Task: estimate the DFT-PBEsol result for hcp Cu [P6_3/mmc] (+1% isotropic strain within the (11-20) plane) (remark: doubtful).
Answer: direction-averaged in-plane stress σ_ip (positive for tension) 2.523 GPa

Task: estimate the Stillinger-Weber (force field) result for Hg2ZnTe3 [C2] (+1% isotropic strain within the (001) plane) (remark: doubtful: it relaxed to a cell whose proportions differ from the given one's by over 8%).
Answer: direction-averaged in-plane stress σ_ip (positive for tension) 0.226 GPa